First-principles data

- diamond(111), with one H on each top C atom, C atom (in C2H5Zn; bonded to 2 H, C and Zn) of the adsorbed product of the step C-H* + ZnEt2 → C-ZnEt* + C2H6, coverage 1.14 per nm²: PBEsol ΔSCF on r2SCAN+rVV10 geometries (remark: its lab check passed, but had no case like this; the product may have lower forms) EB(C 1s) (adsorbate-free surface E_vac = 0, calibrated to one experimental line) 288.03 eV, C 1s CLS relative to the substrate component -0.34 eV
- beta-silicon nitride, Hf_Si–Mg_Si pair, charge -1, spin 1/2, about Cs symmetry, nucleus: N with 3 Si at 1.75 to 1.77 Å, 2.86 Å from the atom with the most spin, mean of 2 alike: r2SCAN on HSE06 geometries e²Qq/h (¹⁴N) -1.36 MHz, net unpaired spin inside the atomic Voronoi polyhedron 0.086 electrons
- the reaction Ru(C6H6)(chd)* → Ru(cyclo[CCHCHCHCHCH])(chd)* + H* on Al-terminated RuAl(100) precovered with 16.1 H per nm², 1.61 nm² cell, chd: 1,3-cyclohexadiene: r2SCAN+rVV10//rev-vdW-DF2 (remark: the same calculation in rev-vdW-DF2 missed its lab check on clean surfaces' barriers; the barrier may be too high, as the path starts above the reactants' lowest state) transition-state energy relative to the adsorbed reactant 1.95 eV
- amorphous In-Ga-Zn oxide (In:Ga:Zn = 1:1:2), O atom (neighbours Zn at 1.92 Å (which has 3 O), Ga at 1.93 Å (4 O), Zn at 2.11 Å (5 O), In at 2.17 Å (6 O); 2.55 Å from the defect) at an O vacancy holding one H (charge -1; as H on metal; the missing O was bonded to 1 In, 1 Ga and 2 Zn; nearest metals In at 1.7 Å, Zn at 2.1 Å, Zn at 2.2 Å, Ga at 2.6 Å and Ga at 3.5 Å): LAK on r2SCAN geometries (remark: such values missed their lab check; a learned potential made the glass; metals trap two of the electrons, and in HSE06 such forms are almost never as stable as charge +1; the sign means little, as η is near 1) ¹⁷O quadrupole coupling constant (C_Q) -1.79 MHz, quadrupolar asymmetry 0.77
- 3C-silicon carbide, Al_Si–B_C pair, 3C polytype, charge -1, spin 1/2, about C3v symmetry, nucleus: C with 3 Si at 1.85 to 1.86 Å and 1 Al at 1.96 Å, 3.29 Å from the atom with the most spin, mean of 3 alike: HSE06 A(¹³C) principal value (smallest in magnitude) 8.06 MHz, middle principal component of the carbon-13 HFC tensor (ordered by magnitude) 8.18 MHz, ¹³C hyperfine tensor eigenvalue with the largest absolute value 20.1 MHz, core-polarization contribution to the ¹³C isotropic hyperfine coupling constant -3.97 MHz
- gaseous Se(NH2)(NHtBu), name: amido(tert-butylamido)selenium: ωB97X-D3(BJ) shortest centre–ligand Se–N bond distance 1.826 Å, maximum centre-to-ligand Se–N distance 1.831 Å, N–Se–N angle 102 deg
- an O vacancy near the interface of ZrO2/SiO2 on Si(001), 2.8 Å into the amorphous ZrO2 from interface 3, the second interface of SiO2 with ZrO2, at a site bonded to 4 Zr: HSE06 (remark: one site in one model; shallow levels aren't counted; the defect moves or rebonds away from this site; a lower structure may be missing) thermodynamically stable charge state with the Fermi level at the Si valence band maximum 2 e, most stable charge state for a Fermi level at the Si conduction-band edge 0.00 e
- the reaction SiHCl3* → SiCl3* + H* on Si-terminated Mo3Si(110) precovered with 7.4 Br per nm², 1.35 nm² cell: harmonic transition-state theory on r2SCAN+rVV10//rev-vdW-DF2 (remark: the same calculation in rev-vdW-DF2 missed its lab check on clean surfaces' barriers; the layer rearranges into a higher form than its reference, and a lower one may exist; DFT didn't follow the whole path; may be too fast, as any rise to the separated fragments isn't counted) log10 of the forward rate constant in s⁻¹ at 200 °C -2.6, log10 of the forward rate constant in s⁻¹ at 300 °C -0.1, log10 of the forward rate constant in s⁻¹ at 400 °C 1.6, log10 of the reactive sticking coefficient at 300 °C, neglecting site blocking by the layer -13.5
- a-In–Ga–Zn–O with cation ratio In:Ga:Zn = 2:1:3, O atom (bonded to 2 In and 2 Ga; 2.36 Å from the defect) at interstitial H (charge -1; as a hydroxyl; nearest metals Zn at 2.3 Å, Zn at 2.4 Å, Ga at 2.7 Å, Zn at 2.9 Å and Ga at 3.0 Å): r²SCAN (remark: not checked against measurements; a learned potential made the glass; it may ionize in a larger cell; metals trap two of the electrons, and in HSE06 such forms are almost never as stable as charge +1; without the cell's charged background, about 0.2 eV higher per unit of positive charge; with the core hole its sign may differ) initial-state O 1s core-level shift (CLS) from the mean O binding energy in the defect-free film 0.64 eV, ΔEB(O 1s, initial state) with respect to the same site in the defect-free cell -0.02 eV
- bare ZrO2(-111) in the monoclinic phase, reaction ZnEt* → Zn* + Et* (further dissociation; following ZnEt2 → ZnEt* + Et*; the grafted Zn is bonded to one O of the surface), 1.33 nm² supercell: r2SCAN+rVV10 bond distance of the new C-Zr bond in the product state 2.39 Å, bond distance of the new Zn-O bond in the product state 1.88 Å
- freestanding (111)-oriented Hf0.5Zr0.5O2 thin film 5 cation layers thick, cut from the ferroelectric orthorhombic Pca2_1 phase, P along c, Hf and Zr in alternate planes, 1 O²⁻ transferred from the negative polar surface to the positive polar surface per 45 Å² cell: r2SCAN on r2SCAN+rVV10 geometries (remark: not checked against measurements; includes the effect of the field from its faces' net charge) surface excess energy per unit area relative to the parent crystal, averaged over both sides 1.434 J/m2, energy measured from that of the bulk P21/c monoclinic structure 460.7 meV per cation, (E − E_bare)/N for N charge pairs placed on the film's surfaces 0.113 eV
- SiH3SiH2 adsorbed on Rh(211) precovered with 3.7 Si per nm², 1.07 nm² cell: rev-vdW-DF2 (remark: this method missed its lab check on clean surfaces; a bond is so stretched that an adsorbate may be little more than its pieces; a pose with a barely broken bond is lower; an adsorbed state may be short-lived) ΔE_form (ref. SiH4(g) and H2(g)) -2.50 eV